Formula; Space group; Case; Theory; Remark; Net moment [μB/atom]
EuTiO3Cl; -; (100) slab, thickness: approx. 9 Å; HSE12; -; 1.0
Fe5Si; P4/mmm; -; r²SCAN; -; 2.0
tetragonal UIr2Si2; P4/nmm; -; HSE; not the ground state; 0.5
triclinic MnAs2F12; P-1; -; HSE; -; 0.3